DFT results

Crystal & Symmetry & Functional & Result \\
\hline
MgCdZnO$_3$ & No. 44 & r²SCAN & minimum optical phonon frequency ω$_{min}$ at the Γ point (imaginary modes negative) 82.44 cm-1; average κ$_L$ at 300 K 18.91 W/m-K; κ$_l$,avg (300 K, no isotope scattering) 20.03 W/m-K \\
MgHfIrGa & No. 216 & SevenNet-0 (machine-learned potential) & minimum optical phonon frequency ω$_{min}$ at the Γ point (imaginary modes negative) 47.36 cm-1 \\